formula	space group	case	theory	result
Cu4PbSiS4Se2	#8	-	r2SCAN	a 6.647 Å; lattice parameter b 11.59 Å; c lattice constant 6.644 Å; ρ 5.282 g/cc; average nearest-neighbor distance 2.259 Å; lattice parameter β (conventional cell) 107.6 deg
Fr3KBr4	#65	+3% axial strain in the [010] direction	HSE06	a 10.32 Å; lattice parameter b 15.05 Å; c lattice constant 5.137 Å; ρ 4.279 g/cc; average nearest-neighbor distance 3.604 Å; distance from potassium to the closest atom in its first coordination shell 3.507 Å
Pd6Si	#123	-	r2SCAN	a 3.914 Å; c lattice constant 6.890 Å; ρ 10.49 g/cc; average nearest-neighbor distance 2.515 Å; distance from palladium to the closest atom in its first coordination shell 2.414 Å; maximum distance from Pd to its first-shell neighbors 2.820 Å
TaNb3Co4P4	#6	under 9 GPa	r2SCAN	a 6.032 Å; lattice parameter b 3.538 Å; c lattice constant 6.832 Å; ρ 9.331 g/cc; average nearest-neighbor distance 2.314 Å; distance from tantalum to the closest atom in its first coordination shell 2.528 Å